{"compound": "Co", "space_group": "P63/mmc", "system": "free-standing 0.79 nm thick (0001) film, 4 atomic layers, with 9.6 H atoms/nm² adsorbed in an ordered layer on the top face", "method": "r²SCAN on rescaled PBEsol geometries", "max. site magnetic moment [Bohr magnetons]": 1.94, "minimum local magnetic moment (negative if antiparallel to the largest) [Bohr magnetons]": -0.01, "sum of local magnetic moments per 9-atom cell [Bohr magnetons]": 14.84}
{"compound": "OsSi", "space_group": "Pm-3m", "system": "free-standing 0.56 nm diameter [110] nanowire, 8 atoms per repeat, as Os4Si4", "method": "r²SCAN", "remark": "magnetic here, unlike the bulk, perhaps spuriously", "max. site magnetic moment [Bohr magnetons]": 0.61, "minimum local magnetic moment (negative if antiparallel to the largest) [Bohr magnetons]": -0.01, "sum of local magnetic moments per 8-atom cell [Bohr magnetons]": 2.30}
{"compound": "VSi2", "space_group": "P6222", "system": "free-standing (0001) nanofilm (thickness 1.9 nm), 9 atomic layers", "method": "PBEsol on rescaled r²SCAN geometries", "max. site magnetic moment [Bohr magnetons]": 1.04, "minimum local magnetic moment (negative if antiparallel to the largest) [Bohr magnetons]": -0.01, "sum of local magnetic moments per 27-atom cell [Bohr magnetons]": 2.47}
{"compound": "Ru2Si", "space_group": "Pnma", "system": "free-standing (100) nanofilm (thickness 0.7 nm), 16 atomic layers, both faces Ru-terminated and cut 0.18 Å above the next Si layer", "method": "r²SCAN", "remark": "magnetic here, unlike the bulk, perhaps spuriously; functionals differ widely on its moments", "max. site magnetic moment [Bohr magnetons]": 0.21, "minimum local magnetic moment (negative if antiparallel to the largest) [Bohr magnetons]": -0.01, "sum of local magnetic moments per 16-atom cell [Bohr magnetons]": 0.96}
{"compound": "Os2Al3", "space_group": "I4/mmm", "system": "freestanding nanowire (growth direction [100], diameter 0.63 nm), 7 atoms per repeat, as Al4Os3", "method": "PBEsol on rescaled r²SCAN geometries", "remark": "functionals differ widely on its moments", "max. site magnetic moment [Bohr magnetons]": 0.12, "minimum local magnetic moment (negative if antiparallel to the largest) [Bohr magnetons]": 0.00, "sum of local magnetic moments per 7-atom cell [Bohr magnetons]": 0.27}
{"compound": "CoSi", "space_group": "P213", "system": "free-standing 0.62 nm thick (110) film, 12 atomic layers, both faces Si-terminated and cut 0.58 Å above the next Co/Si layer, with 3.7 Cl atoms/nm² adsorbed in an ordered layer on the top face", "method": "r²SCAN", "remark": "magnetic here, unlike the bulk, perhaps spuriously; functionals differ widely on its moments", "max. site magnetic moment [Bohr magnetons]": 1.04, "minimum local magnetic moment (negative if antiparallel to the largest) [Bohr magnetons]": -0.03, "sum of local magnetic moments per 17-atom cell [Bohr magnetons]": 3.57}
{"compound": "TaN", "space_group": "P-6m2", "system": "cleavage through a sheet of Cr on Ta sites in the (10-10) plane, WC-type structure, 2.95 Cr per nm² or 1 per 4 primitive cells of the plane, neutral cell, cut between atomic planes 1.70 Å apart, with N outermost on one side and Ta on the other", "method": "r²SCAN", "remark": "r2SCAN probably overstates the clean faces' magnetism", "largest magnetic moment on any atom after rigid separation by 2.2 Å [Bohr magnetons]": 2.62, "maximum local magnetic moment at large rigid separation [Bohr magnetons]": 2.50}
{"compound": "ZrN", "space_group": "Fm-3m", "system": "free-standing (110) nanofilm (thickness 1.78 nm), 11 atomic layers", "method": "r²SCAN", "remark": "magnetic here, unlike the bulk, perhaps spuriously", "max. site magnetic moment [Bohr magnetons]": 0.28, "minimum local magnetic moment (negative if antiparallel to the largest) [Bohr magnetons]": -0.02, "sum of local magnetic moments per 22-atom cell [Bohr magnetons]": 0.53}
{"compound": "Rh2Si", "space_group": "Pnma", "system": "cleavage fracture on (001) planes, Co2Si-type structure, axes b < a < c, cut between atomic planes 0.80 Å apart, with Rh outermost on both sides", "method": "r²SCAN", "remark": "r2SCAN probably overstates the clean faces' magnetism", "largest magnetic moment on any atom after rigid separation by 2.6 Å [Bohr magnetons]": 0.29, "largest magnetic moment on any atom after rigid separation by 3.6 Å [Bohr magnetons]": 0.32, "maximum local magnetic moment at large rigid separation [Bohr magnetons]": 0.31}
{"compound": "Ru", "space_group": "P63/mmc", "system": "brittle cleavage along a (0001) sheet of Cu solutes occupying Ru lattice sites, 7.9 Cu per nm² or 1 per 2 primitive cells of the plane, neutral cell, cut between atomic planes 2.13 Å apart", "method": "r²SCAN", "remark": "r2SCAN probably overstates the clean faces' magnetism", "largest magnetic moment on any atom after rigid separation by 0.45 Å [Bohr magnetons]": 0.60, "largest magnetic moment on any atom after rigid separation by 0.55 Å [Bohr magnetons]": 0.62, "largest magnetic moment on any atom after rigid separation by 0.65 Å [Bohr magnetons]": 0.64, "largest magnetic moment on any atom after rigid separation by 0.9 Å [Bohr magnetons]": 0.64, "largest magnetic moment on any atom after rigid separation by 1.4 Å [Bohr magnetons]": 0.67, "largest magnetic moment on any atom after rigid separation by 2.2 Å [Bohr magnetons]": 0.87}
{"compound": "Al3Zr", "space_group": "I4/mmm", "system": "freestanding nanowire (growth direction [100], diameter 0.62 nm), D023 structure, 7 atoms per repeat, as Al5Zr2", "method": "RPBE on rescaled r²SCAN geometries", "max. site magnetic moment [Bohr magnetons]": 0.55, "minimum local magnetic moment (negative if antiparallel to the largest) [Bohr magnetons]": -0.04, "sum of local magnetic moments per 7-atom cell [Bohr magnetons]": 0.52}
{"compound": "Ni2Si", "space_group": "Pnma", "system": "free-standing 0.76 nm diameter [001] nanowire, 30 atoms per repeat, as Ni20Si10", "method": "r²SCAN", "remark": "magnetic here, unlike the bulk, perhaps spuriously", "max. site magnetic moment [Bohr magnetons]": 0.34, "minimum local magnetic moment (negative if antiparallel to the largest) [Bohr magnetons]": -0.02, "sum of local magnetic moments per 30-atom cell [Bohr magnetons]": 2.26}
{"compound": "NbAs", "space_group": "I41md", "system": "free-standing (100) nanofilm (thickness 1.73 nm), 10 atomic layers", "method": "PBEsol on rescaled r²SCAN geometries", "remark": "functionals differ widely on its moments", "max. site magnetic moment [Bohr magnetons]": 0.00}
{"compound": "Os", "space_group": "P63/mmc", "system": "free-standing 3.01 nm thick (11-20) film, 22 atomic layers", "method": "r²SCAN", "remark": "magnetic here, unlike the bulk, perhaps spuriously; functionals differ widely on its moments", "max. site magnetic moment [Bohr magnetons]": 0.52, "minimum local magnetic moment (negative if antiparallel to the largest) [Bohr magnetons]": 0.00, "sum of local magnetic moments per 44-atom cell [Bohr magnetons]": 2.40}
{"compound": "Ti2AlC", "space_group": "P63/mmc", "system": "cleavage fracture on (11-20) planes, MAX-phase structure, cut between atomic planes 1.53 Å apart, with Ti, Al and C outermost on both sides", "method": "r²SCAN", "remark": "r2SCAN probably overstates the clean faces' magnetism", "largest magnetic moment on any atom after rigid separation by 1.4 Å [Bohr magnetons]": 0.29, "largest magnetic moment on any atom after rigid separation by 1.9 Å [Bohr magnetons]": 0.38, "largest magnetic moment on any atom after rigid separation by 2.6 Å [Bohr magnetons]": 0.43, "largest magnetic moment on any atom after rigid separation by 3.6 Å [Bohr magnetons]": 0.46, "maximum local magnetic moment at large rigid separation [Bohr magnetons]": 0.47}
{"compound": "Ti", "space_group": "P63/mmc", "system": "free-standing (0001) nanofilm (thickness 1.86 nm), 8 atomic layers", "method": "r²SCAN", "remark": "magnetic here, unlike the bulk, perhaps spuriously; functionals differ widely on its moments", "max. site magnetic moment [Bohr magnetons]": 0.92, "minimum local magnetic moment (negative if antiparallel to the largest) [Bohr magnetons]": -0.27, "sum of local magnetic moments per 8-atom cell [Bohr magnetons]": 1.42}